With vdW-DF3-opt1, we obtain for Pt$_{12}$ScSn$_{3}$ (space group #123) a density of states N(E) averaged over approximately E$_{F}$ ± 0.4 eV of 0.441 states/eV per atom.